Calculated properties

## monoclinic YZn11Ga (C2/m)
r2SCAN meta-GGA results
real part ε1 of the complex permittivity for 633 nm light: -4.3
ε2 at 633 nm: 46

## CaMg2Ag (P4/nmm)
r2SCAN meta-GGA results
real part ε1 of the complex permittivity for 633 nm light: -17
ε2 at 633 nm: 9.5

## Ag6ZnGa5 (C2/m)
r2SCAN meta-GGA results
real part ε1 of the complex permittivity for 633 nm light: -26
ε2 at 633 nm: 18

## MgMoRh2 (P4/mmm)
r2SCAN meta-GGA results
real part ε1 of the complex permittivity for 633 nm light: -1.9
ε2 at 633 nm: 29

## orthorhombic Nb6Mo5Zn (Immm)
r2SCAN meta-GGA results
real part ε1 of the complex permittivity for 633 nm light: -5.1
ε2 at 633 nm: 32

## Sc6Zn5Sn (Cmmm)
r2SCAN meta-GGA results
real part ε1 of the complex permittivity for 633 nm light: -0.02
ε2 at 633 nm: 22

## orthorhombic Sr2CaAl2Ge2 (Immm)
r2SCAN meta-GGA results
real part ε1 of the complex permittivity for 633 nm light: 13
ε2 at 633 nm: 15

## Sc2Co3Si (R-3m)
r2SCAN meta-GGA results
real part ε1 of the complex permittivity for 633 nm light: -5.4
ε2 at 633 nm: 20

## Sr3LaSi8 (P-4m2)
r2SCAN meta-GGA results
real part ε1 of the complex permittivity for 633 nm light: -1.2
ε2 at 633 nm: 14

## B20 MnSi (P213)
r2SCAN meta-GGA results
real part ε1 of the complex permittivity for 633 nm light: 9.8
ε2 at 633 nm: 17

## orthorhombic ScNiAl4 (Pmma)
r2SCAN meta-GGA results
real part ε1 of the complex permittivity for 633 nm light: -4.2
ε2 at 633 nm: 31

## RhPtCuIn (F-43m)
r2SCAN meta-GGA results
real part ε1 of the complex permittivity for 633 nm light: -3.5
ε2 at 633 nm: 18

## orthorhombic Y3Ni3Cu (Cmcm)
r2SCAN meta-GGA results
real part ε1 of the complex permittivity for 633 nm light: -1.4
ε2 at 633 nm: 20

## orthorhombic CaPd2Bi (Pmmn)
r2SCAN meta-GGA results
real part ε1 of the complex permittivity for 633 nm light: -0.62
ε2 at 633 nm: 18

## Mg3Zn3In8 (Immm)
r2SCAN meta-GGA results
real part ε1 of the complex permittivity for 633 nm light: -27
ε2 at 633 nm: 20

## monoclinic Mg2Ir2Si (C2/c)
r2SCAN meta-GGA results
real part ε1 of the complex permittivity for 633 nm light: 2.7
ε2 at 633 nm: 14

## Ca2RhIrGe2 (Ibam)
r2SCAN meta-GGA results
real part ε1 of the complex permittivity for 633 nm light: 4.5
ε2 at 633 nm: 16

## tetragonal La2RuPd (P4/mmm)
r2SCAN meta-GGA results
real part ε1 of the complex permittivity for 633 nm light: 3.4
ε2 at 633 nm: 24

## orthorhombic Lu2Ni3Si5 (Ibam)
r2SCAN meta-GGA results
real part ε1 of the complex permittivity for 633 nm light: 4.0
ε2 at 633 nm: 18

## monoclinic Y6Ge3TeS2 (C2/m)
r2SCAN+rVV10 results
real part ε1 of the complex permittivity for 633 nm light: 4.7
ε2 at 633 nm: 10

## hexagonal Hf6VAs2 (P-62m)
r2SCAN meta-GGA results
real part ε1 of the complex permittivity for 633 nm light: -0.36
ε2 at 633 nm: 21

## Sr2AlGe2 (C2/m)
r2SCAN meta-GGA results
real part ε1 of the complex permittivity for 633 nm light: 9.6
ε2 at 633 nm: 12

## La4AgSe2S (P2/m)
r2SCAN+rVV10 results
real part ε1 of the complex permittivity for 633 nm light: -3.3
ε2 at 633 nm: 4.1

## orthorhombic VNiPt4 (Cmmm)
r2SCAN meta-GGA results
real part ε1 of the complex permittivity for 633 nm light: -16
ε2 at 633 nm: 45

## Ta3B2As (P63/mmc)
r2SCAN meta-GGA results
real part ε1 of the complex permittivity for 633 nm light: 6.6
ε2 at 633 nm: 22

## Y2Ni3CuSn4 (P-4m2)
r2SCAN meta-GGA results
real part ε1 of the complex permittivity for 633 nm light: 0.03
ε2 at 633 nm: 11

## ScTeSe4 (C2/m)
r2SCAN+rVV10 results
real part ε1 of the complex permittivity for 633 nm light: 14
ε2 at 633 nm: 5.2

## tetragonal MgAu6Sn (P4/mmm)
r2SCAN meta-GGA results
real part ε1 of the complex permittivity for 633 nm light: -18
ε2 at 633 nm: 15

## MgIrPdZn (F-43m)
r2SCAN meta-GGA results
real part ε1 of the complex permittivity for 633 nm light: -6.8
ε2 at 633 nm: 18

## ZrPtIn (P-62c)
r2SCAN meta-GGA results
real part ε1 of the complex permittivity for 633 nm light: 10
ε2 at 633 nm: 31

## orthorhombic La4NTeSe2 (Cmcm)
r2SCAN+rVV10 results
real part ε1 of the complex permittivity for 633 nm light: 1.7
ε2 at 633 nm: 3.9

## tetragonal YAu8 (I4/mmm)
r2SCAN meta-GGA results
real part ε1 of the complex permittivity for 633 nm light: -14
ε2 at 633 nm: 9.5